First-principles data

Compound	Case	Functional	Remark	Electronic free energy relative to AbbA BccB stacking with 3×10¹³ electrons per cm² [meV per unit cell]
parallel-aligned InSe homobilayer halfway along the AbbA BccB to AbbA CaaC switching pathway	sites lettered from the bottom, anions in capitals, doped by two symmetric gates, carriers at 300 K, atoms held fixed	r²SCAN+rVV10	not checked against measurements	18.59